Computed values

Crystal	Symmetry	Functional	Density [g/cm³]	Mean distance to the nearest neighbour [Å]	Lattice constant a [Å]	Lattice constant b [Å]	Lattice constant c [Å]	Β of the conventional cell [°]
Ge$_{2}$Sb$_{2}$S$_{5}$	Cm	r2SCAN meta-GGA	4.222	2.485	12.28	5.477	8.613	131.8